First-principles data

W3Ta5 in R32
functional: WC
density of states within about 0.4 eV of the Fermi level: 1.000 states/eV per atom

Pt8Ba2As in Cm, K substituting for Ba, 1 in 6
functional: DFT (r2SCAN)
density of states within about 0.4 eV of the Fermi level: 0.491 states/eV per atom

dimagnesium silicide (Mg2Si) in Pnma, Ag substituting for Mg (12-fold site), 1 in 16
functional: DFT (LDA)
density of states within about 0.4 eV of the Fermi level: 0.243 states/eV per atom

RuSc2Mg3 in P4/mmm, Li substituting for Mg (next to 12 Mg), 1 in 27
functional: r2SCAN+rVV10
density of states within about 0.4 eV of the Fermi level: 0.425 states/eV per atom

Ru2Si in Pnma, Pd substituting for Ru (site 2 of 2), 1 in 16
functional: DFT (PBEsol)
density of states within about 0.4 eV of the Fermi level: 0.760 states/eV per atom

ordered PtS0.25Se1.75 in P3m1, Rh substituting for Pt (site 4 of 4), 1 in 12
functional: r2SCAN+SOC
density of states within about 0.4 eV of the Fermi level: 0.153 states/eV per atom

BiPd4BaP2 in P4/mmm
functional: DFT (r2SCAN)
density of states within about 0.4 eV of the Fermi level: 0.583 states/eV per atom

1T-HfTe2 in P-3m1
functional: DFT (LDA)
density of states within about 0.4 eV of the Fermi level: 0.272 states/eV per atom